DFT results

ZnSe was studied in GW (G0W0 from PBE), where its calculated lowest direct bandgap equals 2.365 eV. As measured, ZnSe (F-43m) has a band gap of 2.58 eV (sphalerite, at Γ). Si2GeO6 [C222, orthorhombic] was studied in HSE06@PBE, where its calculated lowest direct bandgap equals 6.710 eV.